First-principles data

| Crystal | Case | Functional | Remark | Result |
|---|---|---|---|---|
| polar orthorhombic (Pca21) Hf0.5Zr0.5O2 with Y on 6.25% of the cation sites and compensating vacancies on 1.56% of the O sites | (111) film at +3% biaxial strain, one quasi-random Hf15Zr15Y2O63 cell, lowest unconstrained path found for polarization reversal in 32 formula units | r2SCAN+rVV10 | - | transition-state cell volume normalized per cation site 34.70 Å3; calculated energy gap (at the transition state) 4.07 eV |
| GaN (wurtzite), Zn content 25% and Hf content 25% of cation sites | no applied stress, one quasirandom Ga24Zn12Hf12N48 supercell, lowest-energy route found for polarity inversion of 48 f.u., path unconstrained | r2SCAN+rVV10 | - | transition-state cell volume normalized per cation site 25.01 Å3; c/a ratio in the transition-state geometry 1.575; calculated energy gap (at the transition state) 1.56 eV |
| polar o-ZrO2 co-doped with cation-site Al (6.25%) and anion-site F (3.12%) | fully relaxed, one Zr30Al2O62F2 SQS, uniform switching through the tetragonal P4_2/nmc structure | r2SCAN+rVV10 | - | transition-state cell volume normalized per cation site 33.84 Å3; calculated energy gap (at the transition state) 4.54 eV |
| cubic zinc-blende GaN with 50% of the cations substituted by Y | fully relaxed Ga24Y24N48 supercell, one special quasi-random structure | r2SCAN+rVV10 | - | cell volume per cation 28.77 Å3 |
| polar o-phase HfO2 with Zr on 50% of cation sites, the dopants occupying neighbouring cation planes one after another, perpendicular to the Pca2_1 c axis | homogeneous switching, Pca2_1 → Pbcm → Pca2_1 with O crossing the cation planes, stress-free Hf16Zr16O64 cell | r2SCAN+rVV10 | - | transition-state cell volume normalized per cation site 32.63 Å3; calculated energy gap (at the transition state) 4.67 eV |
| wurtzite AlN with Mg on 16.7% of the cation sites and Zr on 16.7% of the cation sites | (0001) film at +2% biaxial strain, one quasi-random Al32Mg8Zr8N48 cell | r2SCAN+rVV10 | - | cell volume per cation 23.33 Å3; lattice constant ratio (c/a) 1.489; u_avg (wurtzite internal parameter) 0.4012; average biaxial film stress σ_f (compressive negative) 5.8 GPa |
| Sc-doped layered hexagonal AlN (25% of cation sites, layers held flat) | pinned to the wurtzite polymorph's (0001) surface mesh, biaxial in-plane strain of -2%, cation disorder from a single Al36Sc12N48 SQS | r2SCAN+rVV10 | - | cell volume per cation 19.70 Å3; lattice constant ratio (c/a) 1.448; average biaxial film stress σ_f (compressive negative) -42.9 GPa |
| O-doped wurtzite Al0.75Sc0.25N with O on 12.5% of anion sites and charge-compensating vacancies on 4.17% of cation sites | no applied stress, one quasirandom Al34Sc12N42O6 supercell, single-domain homogeneous reversal by way of the h-BN-type structure | r2SCAN+rVV10 | - | transition-state cell volume normalized per cation site 21.35 Å3; c/a ratio in the transition-state geometry 1.283; calculated energy gap (at the transition state) 2.53 eV |
| Hf0.5Zr0.5O2, tetragonal, S.G. P42/nmc, cation sites 6.25% Sc and 6.25% Ta | fully relaxed Hf14Zr14Sc2Ta2O64 supercell, one special quasi-random structure | r2SCAN+rVV10 | - | cell volume per cation 33.17 Å3 |
| rock-salt AlN doped with 8.33 at.% Ga (cation basis) | fully relaxed Al44Ga4N48 supercell, one special quasi-random structure | r2SCAN+rVV10 | - | cell volume per cation 16.61 Å3 |
| Al-doped polar orthorhombic Hf0.5Zr0.5O2 (Pca2₁) with Al on 6.25% of cation sites and charge-compensating vacancies on 1.56% of O sites | film constrained in plane to the (001) net of the polar phase, biaxially strained by -3%, own lowest-energy orientation, alloy modeled by one Hf15Zr15Al2O63 SQS | r2SCAN+rVV10 | - | cell volume per cation 32.76 Å3; average biaxial film stress σ_f (compressive negative) -4.9 GPa |
| wurtzite Al0.67Sc0.33N with B on 16.7% of the cation sites | (0001) film at 0% biaxial strain, one quasi-random Al24Sc16B8N48 cell, lowest unconstrained path found for polarization reversal in 48 formula units | r2SCAN+rVV10 | - | transition-state cell volume normalized per cation site 22.30 Å3; c/a ratio in the transition-state geometry 1.545; calculated energy gap (at the transition state) 2.38 eV |
| polar orthorhombic (Pca21) HfO2 with W on 6.25% of the cation sites and compensating vacancies on 3.12% of the cation sites | stress-free, one quasi-random Hf29W2O64 cell, uniform polarization reversal through the tetragonal structure | r2SCAN+rVV10 | the tetragonal structure is distorted | transition-state cell volume normalized per cation site 33.16 Å3; calculated energy gap (at the transition state) 3.05 eV |
| layered hexagonal (held flat) GaN with Y on 4.17% of the cation sites | stress-free, one quasi-random Ga46Y2N48 cell | r2SCAN+rVV10 | - | cell volume per cation 22.62 Å3; lattice constant ratio (c/a) 1.412 |
| ZrO2 in the tetragonal P42/nmc structure with Sr replacing 3.12% of the cations, charge-balanced by vacancies on 1.56% of the O sites | film constrained in plane to the (001) net of the polar phase, biaxially strained by -3%, own lowest-energy orientation, alloy modeled by one Zr31SrO63 SQS | r2SCAN+rVV10 | - | cell volume per cation 33.06 Å3; average biaxial film stress σ_f (compressive negative) -9.1 GPa |
| GaN (wurtzite), Ca content 4.17% and Ta content 2.08% of cation sites | fully relaxed Ga45Ca2TaN48 supercell, one special quasi-random structure | r2SCAN+rVV10 | - | cell volume per cation 23.18 Å3; lattice constant ratio (c/a) 1.622; u_avg (wurtzite internal parameter) 0.3777 |
| wurtzite GaN with Ca on 8.33% of the cation sites and Zr on 8.33% of the cation sites | stress-free, one quasi-random Ga40Ca4Zr4N48 cell, lowest unconstrained path found for polarization reversal in 48 formula units | r2SCAN+rVV10 | - | transition-state cell volume normalized per cation site 24.61 Å3; c/a ratio in the transition-state geometry 1.604; calculated energy gap (at the transition state) 1.99 eV |
| Li-Ti codoped zincblende AlN with 4.17% and 8.33% of the cations replaced, respectively | fully relaxed Al42Ti4Li2N48 supercell, one special quasi-random structure | r2SCAN+rVV10 | - | cell volume per cation 21.19 Å3 |
| Al-doped polar orthorhombic HfO2 (Pca2₁) with Al on 6.25% of cation sites and charge-compensating vacancies on 1.56% of O sites | film constrained in plane to the (001) net of the polar phase, biaxially strained by +2%, own lowest-energy orientation, alloy modeled by one Hf30Al2O63 SQS | r2SCAN+rVV10 | - | cell volume per cation 33.57 Å3; average biaxial film stress σ_f (compressive negative) 5.5 GPa |
| polar Pca2₁ phase of Hf0.5Zr0.5O2 with 6.25 cat.% Ge | no applied stress, one quasirandom Hf15Zr15Ge2O64 supercell, lowest-energy route found for polarity inversion of 32 f.u., path unconstrained | r2SCAN+rVV10 | the saddle is unconfirmed | transition-state cell volume normalized per cation site 33.48 Å3; calculated energy gap (at the transition state) 4.60 eV |
| Gd-doped polar orthorhombic ZrO2 (Pca2₁) with Gd on 6.25% of cation sites and charge-compensating vacancies on 1.56% of O sites | (001) film with ε_xx = ε_yy = +3% in the film plane, one Zr30Gd2O63 SQS supercell, homogeneous reversal, former spacer layers carrying the polarization afterwards and former polar layers acting as spacers | r2SCAN+rVV10 | 4f levels left out | transition-state cell volume normalized per cation site 35.98 Å3; calculated energy gap (at the transition state) 3.99 eV |
| layered hexagonal phase of Al0.75Sc0.25N with silicon on 18.8% of the cation sites and a compensating cation-vacancy concentration of 6.25% of those sites, constrained to stay flat | fully relaxed Al24Sc12Si9N48 supercell, one special quasi-random structure | r2SCAN+rVV10 | - | cell volume per cation 20.74 Å3; lattice constant ratio (c/a) 1.268 |
| polar orthorhombic ZrO2 (space group Pca2_1) with 6.25% of the cations replaced by Y and 6.25% by Ta | fully relaxed, one Zr28Y2Ta2O64 SQS, uniform switching through the tetragonal P4_2/nmc structure | r2SCAN+rVV10 | - | transition-state cell volume normalized per cation site 34.14 Å3; calculated energy gap (at the transition state) 4.31 eV |
| polar o-ZrO2 co-doped with cation-site Ga (6.25%) and anion-site F (3.12%) | no applied stress, one quasirandom Zr30Ga2O62F2 supercell, lowest-energy route found for polarity inversion of 32 f.u., path unconstrained | r2SCAN+rVV10 | - | transition-state cell volume normalized per cation site 34.01 Å3; calculated energy gap (at the transition state) 4.46 eV |